First-principles data

| formula | system | method | QTAIM atomic charge of Hf in the ground state [e] | defect-induced change in the Bader charge on hafnium [e] |
|---|---|---|---|---|
| baddeleyite-type hafnium oxide | S(O)-Ta(Hf), charge +1, on the O site with 3 Hf at 2.04 to 2.14 Å, atom: Hf with 6 O at 2.03 to 2.25 Å and 1 S at 2.55 Å, 2.6 Å from the defect | r2SCAN | 2.59 | -0.06 |